Simulation summary

Task: estimate the r²SCAN+rVV10 on rescaled rev-vdW-DF2 geometries result for stepped Mo(321) with one Mo atom at a depth of 4.0 Å replaced by Mn (remark: the same calculation in rev-vdW-DF2 missed its lab check on pure metals; its moment differs between functionals, so its structure may too).
Answer: substitutional formation energy referenced to a free Mn atom and solid Mo -3.02 eV

Q: What does BEEF-vdW on rescaled rev-vdW-DF2 geometries give for In in place of one Al atom 2.1 Å below the Al/Co-terminated CoAl(110) surface (remark: the same calculation in rev-vdW-DF2 missed its lab check on pure metals; run without spin, though it may be magnetic)?
A: The E<sub>subst</sub> for In replacing Al, with μ(In) = E(InH<sub>3</sub>, gas) − (3/2)E(H<sub>2</sub>, gas) and μ(Al) = E(solid Al) per atom is 0.22 eV and the seg. energy (ref. like site at depth 4.1 Å, negative favors this site) is -0.04 eV.

Task: estimate the RPBE on rescaled rev-vdW-DF2 geometries result for one F atom replacing one Sc atom 2.6 Å under the Sc-terminated (010) face of ScSi (axes c < a < b, F relaxes off the site) (remark: the same calculation in rev-vdW-DF2 missed its lab check on pure metals).
Answer: substitution energy of F for Sc (F referenced to gas-phase HF minus ½ H<sub>2</sub>, Sc to solid Sc) 2.49 eV and seg. energy (ref. like site at depth 4.8 Å, negative favors this site) -0.09 eV

Task: estimate the rev-vdW-DF2 result for substitutional Sn at a site 4.4 Å below the Ir(111) surface (remark: this method missed its lab check on pure metals).
Answer: E<sub>sub</sub> (Sn replacing Ir, solid α-Sn and solid Ir references) 0.78 eV

Task: estimate the RPBE on rescaled rev-vdW-DF2 geometries result for a single Ru-for-Mo substitution 1.5 Å under the terminating Si plane of Mo<sub>3</sub>Si(110) (remark: the same calculation in rev-vdW-DF2 missed its lab check on pure metals).
Answer: ΔE<sub>sub</sub> (Ru from Ru(s), Mo to Mo(s)) 0.29 eV and seg. energy (ref. like site at depth 4.1 Å, negative favors this site) -0.14 eV

Q: What does BEEF-vdW on rescaled rev-vdW-DF2 geometries give for a single Mo impurity on a lattice site in the uppermost plane of the stepped (211) surface of Rh (remark: the same calculation in rev-vdW-DF2 missed its lab check on pure metals)?
A: The ΔE<sub>sub</sub> (Mo from Mo(s), Rh to Rh(s)) is -0.05 eV and the seg. energy (ref. like site at depth 4.5 Å, negative favors this site) is 0.76 eV.

Task: estimate the rev-vdW-DF2 result for one H atom replacing one Si atom 6.1 Å under the Si-terminated (111) face of CoSi<sub>2</sub> (H sits at the side of the vacancy, whose formation is included) (remark: this method missed its lab check on pure metals; the thin clean slab is slightly more stable with its upper planes slid).
Answer: substitution energy (H taken from gaseous ½ H2, Si returned to solid Si) 2.14 eV

Q: What does RPBE on rescaled rev-vdW-DF2 geometries give for Nb in place of one Al atom 5.8 Å below the Al-terminated RuAl(100) surface (remark: the same calculation in rev-vdW-DF2 missed its lab check on pure metals)?
A: The ΔE<sub>sub</sub> (Nb from Nb(s), Al to Al(s)) is -0.20 eV.

Task: estimate the RPBE on rescaled rev-vdW-DF2 geometries result for one hafnium atom incorporated on the aluminum sublattice of Al<sub>3</sub>Sc at 2.5 Å below the Al/Sc-terminated (111) face (remark: the same calculation in rev-vdW-DF2 missed its lab check on pure metals).
Answer: ΔE<sub>sub</sub> (Hf from Hf(s), Al to Al(s)) 0.98 eV and seg. energy (ref. like site at depth 4.9 Å, negative favors this site) -0.14 eV

Task: estimate the rev-vdW-DF2 result for B in place of one Ni atom in the top plane of the ferromagnetic Ni(100) surface (remark: this method missed its lab check on pure metals).
Answer: formation energy of substitutional B on the Ni site relative to BH<sub>3</sub>(g) − 3/2 H<sub>2</sub>(g) and ferromagnetic Ni(s) -1.29 eV and seg. energy (ref. like site at depth 5.2 Å, negative favors this site) -0.85 eV

Task: estimate the BEEF-vdW on rescaled rev-vdW-DF2 geometries result for a single Ge-for-Ta substitution 3.3 Å under the terminating Si plane of TaSi<sub>2</sub>(10-12) (remark: the same calculation in rev-vdW-DF2 missed its lab check on pure metals; metastable, as a structure with a displaced host atom lies lower).
Answer: ΔE<sub>sub</sub> (Ge from Ge(s), Ta to Ta(s)) 4.13 eV and seg. energy (ref. like site at depth 4.2 Å, negative favors this site) -0.37 eV

Task: estimate the RPBE on rescaled rev-vdW-DF2 geometries result for Hf in place of one Al atom in the top plane of the Al/Ni-terminated NiAl(110) surface (remark: the same calculation in rev-vdW-DF2 missed its lab check on pure metals).
Answer: ΔE<sub>sub</sub> (Hf from Hf(s), Al to Al(s)) 0.28 eV and seg. energy (ref. like site at depth 4.2 Å, negative favors this site) -0.46 eV

Q: What does rev-vdW-DF2 give for Ni<sub>2</sub>Si(100) (δ phase, Ni termination) with Ta on one top-plane Ni site (lattice constants ordered b < a < c) (remark: this method missed its lab check on pure metals; the clean slab may be magnetic; run without spin, though it may be magnetic)?
A: The reaction energy for substituting Ta for Ni, consuming solid Ta and forming ferromagnetic solid Ni is 1.57 eV.

Q: What does r²SCAN+rVV10 on rescaled rev-vdW-DF2 geometries give for Ge in place of one Si atom in the top plane of the Si-terminated NbSi2(10-12) surface (remark: the same calculation in rev-vdW-DF2 missed its lab check on pure metals)?
A: The ΔE<sub>sub</sub> (Ge from Ge(s), Si to Si(s)) is -0.16 eV and the seg. energy (ref. like site at depth 4.1 Å, negative favors this site) is -0.54 eV.

Q: What does r²SCAN+rVV10 on rescaled rev-vdW-DF2 geometries give for one ruthenium atom incorporated on the nickel sublattice of NiSi at 0.3 Å below the Ni/Si-terminated (111) face (lattice constants ordered b < a < c) (remark: the same calculation in rev-vdW-DF2 missed its lab check on pure metals)?
A: The reaction energy for substituting Ru for Ni, consuming solid Ru and forming ferromagnetic solid Ni is -0.11 eV and the seg. energy (ref. like site at depth 4.0 Å, negative favors this site) is -0.15 eV.

Q: What does RPBE on rescaled rev-vdW-DF2 geometries give for substitutional Sb at a site 3.7 Å below the Cu(110) surface (remark: the same calculation in rev-vdW-DF2 missed its lab check on pure metals)?
A: The E<sub>subst</sub> for Sb replacing Cu, with μ(Sb) = E(SbH<sub>3</sub>, gas) − (3/2)E(H<sub>2</sub>, gas) and μ(Cu) = E(solid Cu) per atom is -0.39 eV.

Q: What does BEEF-vdW on rescaled rev-vdW-DF2 geometries give for Mo in place of one N atom 4.3 Å below the TiN(100) surface (Mo relaxes off the site) (remark: the same calculation in rev-vdW-DF2 missed its lab check on pure metals)?
A: The substitution energy (Mo taken from solid Mo, N returned to gaseous NH3 minus 3/2 H2) is 9.51 eV.

Task: estimate the RPBE on rescaled rev-vdW-DF2 geometries result for Hf in place of one Si atom in the top plane of the Si-terminated C54-TiSi2(111) surface (axes a < b < c, Hf relaxes off the site) (remark: the same calculation in rev-vdW-DF2 missed its lab check on pure metals; the clean surface is partly reconstructed).
Answer: ΔE<sub>sub</sub> (Hf from Hf(s), Si to Si(s)) 1.08 eV and seg. energy (ref. like site at depth 4.4 Å, negative favors this site) -0.13 eV

Q: What does RPBE on rescaled rev-vdW-DF2 geometries give for stepped Ru(10-15) with one Ru atom at a depth of 3.9 Å replaced by Ti (remark: the same calculation in rev-vdW-DF2 missed its lab check on pure metals)?
A: The ΔE<sub>sub</sub> (Ti from Ti(s), Ru to Ru(s)) is -1.17 eV.

Q: What does rev-vdW-DF2 give for Br in place of one Si atom in the top plane of the Si-terminated hexagonal MoSi2(10-11) surface (optimized geometry has Br off its nominal site) (remark: this method missed its lab check on pure metals)?
A: The substitution energy of Br for Si (Br referenced to gas-phase HBr minus ½ H<sub>2</sub>, Si to solid Si) is -0.50 eV and the seg. energy (ref. like site at depth 4.5 Å, negative favors this site) is -4.55 eV.

Q: What does RPBE on rescaled rev-vdW-DF2 geometries give for S in place of one Ni atom 3.8 Å below the Si-terminated NiSi2(111) surface (S relaxes off the site) (remark: the same calculation in rev-vdW-DF2 missed its lab check on pure metals)?
A: The substitutional incorporation energy of S from H<sub>2</sub>S gas, with H<sub>2</sub> released and the displaced Ni placed in ferromagnetic solid Ni is 4.17 eV.

Task: estimate the BEEF-vdW on rescaled rev-vdW-DF2 geometries result for substitutional O at the Cu site 3.5 Å below the Al-terminated θ-CuAl<sub>2</sub>(001) surface (optimized geometry has O off its nominal site) (remark: the same calculation in rev-vdW-DF2 missed its lab check on pure metals; metastable, as the impurity lies lower away from the site).
Answer: substitution energy ΔE<sub>sub</sub> (O reservoir: H<sub>2</sub>O gas minus H<sub>2</sub>, Cu reservoir: solid Cu) 0.28 eV

Q: What does r²SCAN give for an Mo atom occupying an Ta site in amorphous Ta<sub>50</sub>C<sub>25</sub>N<sub>25</sub> (site average) (remark: not checked against measurements; a learned potential made the glass)?
A: The substitutional formation energy referenced to bulk Mo and bulk Ta is 0.99 eV.

Q: What does rev-vdW-DF2 give for a single In-for-Rh substitution 2.3 Å under the mixed Al–Rh termination of RhAl(110) (remark: this method missed its lab check on pure metals; metastable, as a structure with a displaced host atom lies over 1 eV lower)?
A: The E<sub>subst</sub> for In replacing Rh, with μ(In) = E(InH<sub>3</sub>, gas) − (3/2)E(H<sub>2</sub>, gas) and μ(Rh) = E(solid Rh) per atom is 0.87 eV and the seg. energy (ref. like site at depth 4.3 Å, negative favors this site) is -0.96 eV.

Q: What does rev-vdW-DF2 give for Al in place of one Ti atom 0.4 Å below the Si/Ti-terminated TiSi(210) surface (axes b < c < a) (remark: this method missed its lab check on pure metals)?
A: The ΔE<sub>sub</sub> (Al from Al(s), Ti to Ti(s)) is 1.10 eV and the seg. energy (ref. like site at depth 5.1 Å, negative favors this site) is -1.60 eV.

Task: estimate the BEEF-vdW on rescaled rev-vdW-DF2 geometries result for Cl in place of one Al atom in the top plane of the Al-terminated γ-TiAl(110) surface (indices of the four-atom cell, Cl relaxes off the site) (remark: the same calculation in rev-vdW-DF2 missed its lab check on pure metals).
Answer: substitution energy of Cl for Al (Cl referenced to gas-phase HCl minus ½ H<sub>2</sub>, Al to solid Al) -0.31 eV and seg. energy (ref. like site at depth 5.5 Å, negative favors this site) -2.93 eV

Q: What does BEEF-vdW on rescaled rev-vdW-DF2 geometries give for Al in place of one Ir atom 2.3 Å below the Al/Ir-terminated IrAl(110) surface (remark: the same calculation in rev-vdW-DF2 missed its lab check on pure metals)?
A: The ΔE<sub>sub</sub> (Al from Al(s), Ir to Ir(s)) is 1.21 eV and the seg. energy (ref. like site at depth 4.4 Å, negative favors this site) is -0.69 eV.

Task: estimate the RPBE on rescaled rev-vdW-DF2 geometries result for a single Sn-for-Ta substitution 4.0 Å under the terminating Al plane of Al<sub>3</sub>Ta(110) (optimized geometry has Sn off its nominal site) (remark: the same calculation in rev-vdW-DF2 missed its lab check on pure metals).
Answer: E<sub>sub</sub> (Sn replacing Ta, solid α-Sn and solid Ta references) 2.77 eV

Task: estimate the r²SCAN+rVV10 on rescaled rev-vdW-DF2 geometries result for Br in place of one Si atom in the top plane of the Si-terminated IrSi(011) surface (axes b < a < c, Br relaxes off the site) (remark: the same calculation in rev-vdW-DF2 missed its lab check on pure metals).
Answer: substitution energy of Br for Si (Br referenced to gas-phase HBr minus ½ H<sub>2</sub>, Si to solid Si) 0.94 eV

Q: What does BEEF-vdW on rescaled rev-vdW-DF2 geometries give for Mo in place of one Zr atom 4.3 Å below the Si-terminated ZrSi2(021) surface (axes c < a < b) (remark: the same calculation in rev-vdW-DF2 missed its lab check on pure metals)?
A: The ΔE<sub>sub</sub> (Mo from Mo(s), Zr to Zr(s)) is 1.73 eV and the seg. energy (ref. like site at depth 4.6 Å, negative favors this site) is -0.02 eV.

Q: What does r²SCAN+rVV10 on rescaled rev-vdW-DF2 geometries give for substitutional Ge at the Si site 4.2 Å below the Ru/Si-terminated CsCl-type RuSi(110) surface (remark: the same calculation in rev-vdW-DF2 missed its lab check on pure metals)?
A: The ΔE<sub>sub</sub> (Ge from Ge(s), Si to Si(s)) is 1.00 eV.

Q: What does r²SCAN+rVV10 on rescaled rev-vdW-DF2 geometries give for silver replacing one host atom in the outermost plane of the palladium (100) surface (remark: the same calculation in rev-vdW-DF2 missed its lab check on pure metals)?
A: The ΔE<sub>sub</sub> (Ag from Ag(s), Pd to Pd(s)) is -0.42 eV and the seg. energy (ref. like site at depth 3.9 Å, negative favors this site) is -0.37 eV.